Relaxed structures from a DFT study of one Sr atom on free-standing monolayer 1H-WS2 with two neighbouring empty S columns

They can include metastable forms and reference structures, such as a clean host or a free molecule. Learned potentials proposed many of the starting structures, and made any amorphous part.

A slab (S50SrW27), relaxed in r2SCAN+rVV10:
78
Lattice="14.2655 8.2362 0 -14.2655 8.2362 0 0 0 17" pbc="T T F"
S -2.196 15.135 6.311
S 2.162 1.266 6.401
S 0.754 4.048 6.366
S -5.544 4.111 6.397
S -2.341 4.081 6.353
S 3.93 4.072 6.418
S 7.126 4.12 6.414
S 2.38 6.842 6.398
S -10.46 6.904 6.424
S -7.187 6.875 6.41
S -3.98 6.865 6.393
S -0.797 6.884 6.376
S 5.564 6.862 6.41
S 8.789 6.88 6.396
S -8.799 9.608 6.427
S -5.575 9.619 6.413
S -2.381 9.634 6.391
S 0.799 9.624 6.388
S 3.966 9.625 6.399
S 7.178 9.617 6.401
S 10.448 9.608 6.361
S -3.94 12.375 6.396
S -0.752 12.425 6.369
S 2.308 12.439 6.389
S 5.519 12.374 6.407
W -0.553 15.842 7.816
W -2.149 2.265 7.868
W 0.548 2.252 7.913
W -3.949 5.018 7.941
W -0.787 5.032 7.925
W -2.384 7.79 7.947
W 0.791 7.783 7.946
W 10.451 7.784 7.918
W 8.795 10.516 7.944
W -0.78 10.553 7.944
W 2.363 10.558 7.95
W -2.329 13.319 7.936
W 0.731 13.432 7.922
W 3.855 2.252 7.981
W -7.147 5.037 7.961
W 2.348 4.998 7.959
W 5.533 5.024 7.971
W 8.746 5.049 7.959
W -12.14 7.732 7.964
W -8.795 7.784 7.976
W -5.572 7.777 7.963
W 3.964 7.782 7.96
W 7.182 7.784 7.957
W -7.172 10.525 7.974
W -3.962 10.545 7.961
W 5.561 10.532 7.958
W 3.898 13.306 7.958
S 2.12 1.288 9.54
S -2.315 4.039 9.471
S 0.715 4.032 9.503
S -5.529 4.106 9.502
S 3.922 4.091 9.523
S 7.137 4.131 9.524
S 2.366 6.848 9.512
S -10.458 6.888 9.517
S -7.176 6.866 9.524
S -3.964 6.852 9.508
S -0.797 6.866 9.501
S 5.567 6.873 9.515
S 8.821 6.898 9.494
S -8.792 9.608 9.529
S -5.562 9.616 9.52
S -2.368 9.63 9.51
S 0.795 9.624 9.504
S 3.958 9.63 9.512
S 7.188 9.618 9.507
S 10.524 9.607 9.468
S -3.922 12.392 9.515
S -0.743 12.434 9.498
S 2.295 12.439 9.497
S 5.516 12.371 9.511
S -2.094 15.204 9.481
Sr -0.758 1.17 10.689

A slab (S50SrW27), relaxed in r2SCAN+rVV10:
78
Lattice="14.2655 8.2362 0 -14.2655 8.2362 0 0 0 17" pbc="T T F"
S 2.21 1.387 6.307
S -10.415 6.92 6.319
S -0.789 12.437 6.312
S 5.524 12.388 6.347
S 2.297 12.461 6.336
S -2.194 15.193 6.296
S -2.321 4.027 6.366
S 0.745 4.042 6.354
S -5.533 4.122 6.358
S 3.941 4.122 6.365
S 7.13 4.15 6.366
S -7.164 6.892 6.352
S -3.959 6.86 6.361
S -0.795 6.87 6.361
S 2.367 6.865 6.365
S 5.556 6.894 6.371
S 8.786 6.912 6.37
S -8.769 9.64 6.356
S -5.559 9.632 6.365
S -2.373 9.639 6.361
S 0.788 9.64 6.361
S 3.945 9.65 6.362
S 7.17 9.635 6.364
S 10.463 9.626 6.362
S -3.952 12.397 6.352
W -12.108 7.825 7.808
W 0.668 13.484 7.842
W -2.158 2.191 7.905
W 0.608 2.2 7.89
W 3.889 2.285 7.913
W -3.942 5.013 7.915
W -0.784 5.015 7.916
W 2.352 5.015 7.919
W -7.146 5.056 7.907
W 5.536 5.052 7.925
W 8.738 5.071 7.92
W -8.78 7.813 7.898
W -5.56 7.789 7.917
W -2.378 7.794 7.921
W 0.785 7.795 7.922
W 3.953 7.807 7.924
W 7.169 7.808 7.923
W 10.433 7.809 7.916
W -7.159 10.546 7.92
W 8.783 10.533 7.917
W -3.96 10.561 7.918
W -0.787 10.579 7.913
W 2.347 10.589 7.912
W 5.549 10.558 7.913
W -2.347 13.342 7.899
W 3.902 13.337 7.876
W -0.626 15.886 7.865
S -10.474 6.93 9.412
S 2.275 12.513 9.433
S 2.174 1.298 9.46
S -2.325 4.02 9.453
S 0.746 4.015 9.461
S -5.54 4.127 9.467
S 3.934 4.11 9.475
S 7.134 4.147 9.478
S -7.178 6.888 9.463
S -3.963 6.857 9.474
S -0.797 6.864 9.479
S 2.365 6.861 9.48
S 5.556 6.895 9.478
S 8.793 6.912 9.471
S -8.775 9.624 9.467
S -5.558 9.63 9.473
S -2.37 9.646 9.475
S 0.788 9.648 9.472
S 7.168 9.644 9.472
S 10.467 9.625 9.465
S 3.946 9.662 9.471
S -3.936 12.405 9.474
S 5.504 12.405 9.45
S -0.76 12.485 9.462
S -2.149 15.198 9.497
Sr 0.98 15.167 10.704

A slab (S50SrW27), relaxed in r2SCAN+rVV10:
78
Lattice="14.2655 8.2362 0 -14.2655 8.2362 0 0 0 17" pbc="T T F"
S 0.74 4.042 6.324
S -2.339 4.097 6.342
S 3.966 4.159 6.253
S 7.179 4.159 6.306
S -7.168 6.869 6.347
S -3.956 6.867 6.34
S -0.782 6.864 6.34
S 2.389 6.858 6.334
S 5.599 6.901 6.333
S -8.706 9.597 6.254
S -5.522 9.622 6.311
S -2.345 9.623 6.326
S 0.827 9.618 6.343
S -3.896 12.402 6.317
S -0.72 12.41 6.312
S 2.144 1.29 6.435
S -5.536 4.125 6.366
S -10.439 6.878 6.357
S 8.839 6.929 6.357
S 3.988 9.635 6.355
S 7.188 9.642 6.363
S 10.469 9.638 6.365
S 2.358 12.418 6.354
S 5.518 12.385 6.38
S -2.116 15.228 6.371
W 3.963 2.307 7.743
W -7.121 10.548 7.848
W 0.449 2.242 7.888
W -2.176 2.33 7.9
W -7.141 5.05 7.919
W -3.947 5.045 7.912
W -0.775 5.035 7.914
W 2.379 4.992 7.863
W 5.572 5.045 7.859
W 8.782 5.069 7.878
W -12.147 7.686 7.901
W -8.784 7.809 7.876
W -5.554 7.796 7.89
W -2.366 7.792 7.9
W 0.806 7.778 7.897
W 3.986 7.784 7.898
W 7.201 7.803 7.906
W 10.463 7.82 7.929
W -0.76 10.544 7.89
W 2.389 10.546 7.912
W 5.57 10.541 7.927
W 8.791 10.537 7.92
W -3.932 10.552 7.875
W -2.294 13.315 7.887
W 3.908 13.317 7.94
W 0.759 13.37 7.897
W -0.48 15.735 8.029
S 3.95 4.074 9.389
S 7.168 4.141 9.415
S 2.392 6.829 9.44
S -7.173 6.904 9.448
S 5.589 6.863 9.442
S -8.757 9.646 9.38
S -5.542 9.643 9.426
S -2.358 9.637 9.448
S -3.908 12.383 9.434
S 0.789 3.985 9.457
S -5.53 4.131 9.474
S -2.328 4.091 9.475
S -3.963 6.885 9.462
S -0.779 6.875 9.467
S 8.816 6.894 9.452
S -10.471 6.982 9.481
S 0.81 9.613 9.459
S 3.976 9.613 9.474
S 7.192 9.623 9.476
S 10.484 9.647 9.46
S -0.739 12.406 9.461
S 2.313 12.423 9.476
S 5.531 12.385 9.482
S -2.186 15.11 9.535
S 0.728 0.509 9.656
Sr -11.305 9.885 10.747

A slab (S50SrW27), relaxed in r2SCAN+rVV10:
78
Lattice="14.2655 8.2362 0 -14.2655 8.2362 0 0 0 17" pbc="T T F"
S 4.003 4.178 6.324
S -8.669 9.622 6.326
S -2.181 15.148 6.331
S 0.802 0.538 6.355
S 0.772 3.965 6.418
S -5.525 4.16 6.398
S -2.328 4.192 6.369
S 7.206 4.163 6.374
S 2.408 6.829 6.403
S -7.171 6.907 6.414
S -3.946 6.907 6.391
S -0.75 6.868 6.401
S 5.622 6.915 6.374
S 8.842 6.927 6.381
S -10.468 6.951 6.399
S -5.496 9.639 6.375
S -2.317 9.622 6.382
S 0.851 9.603 6.393
S 4.008 9.624 6.389
S 7.203 9.664 6.384
S 10.479 9.675 6.391
S -3.871 12.387 6.37
S -0.688 12.381 6.355
S 2.391 12.398 6.385
S 5.535 12.406 6.411
W 4.17 2.424 7.889
W 2.424 4.964 7.942
W 5.608 5.087 7.927
W -5.536 7.823 7.95
W 4.014 7.786 7.945
W 7.224 7.83 7.932
W 10.476 7.829 7.924
W -8.795 7.853 7.947
W -0.729 10.534 7.946
W -7.076 10.551 7.932
W -3.899 10.553 7.936
W 8.8 10.564 7.946
W -5.453 13.317 7.924
W -2.254 13.297 7.924
W 0.828 13.302 7.945
W -0.477 15.683 7.918
W 0.213 2.234 7.963
W -2.231 2.473 7.954
W -0.757 5.05 7.978
W -7.129 5.064 7.958
W -3.952 5.091 7.959
W -12.187 7.492 7.965
W -2.342 7.801 7.958
W 0.832 7.777 7.957
W 2.422 10.533 7.955
W 5.587 10.552 7.954
W 3.927 13.329 7.973
S 0.8 3.956 9.541
S -5.526 4.149 9.511
S 4.029 4.176 9.524
S 7.215 4.17 9.478
S 2.419 6.827 9.494
S -7.168 6.914 9.49
S -3.953 6.913 9.521
S -0.751 6.887 9.531
S 5.635 6.909 9.492
S 8.847 6.922 9.47
S -8.663 9.643 9.528
S -2.326 9.639 9.51
S 0.844 9.609 9.512
S 4.01 9.615 9.514
S 7.21 9.647 9.503
S -5.495 9.654 9.501
S 10.474 9.651 9.493
S -3.872 12.397 9.482
S -0.706 12.392 9.52
S 2.37 12.392 9.531
S 5.547 12.394 9.514
S -2.197 15.142 9.498
S 0.649 0.46 9.605
S -2.344 4.179 9.559
S -10.452 6.968 9.557
Sr 2.885 1.734 10.676
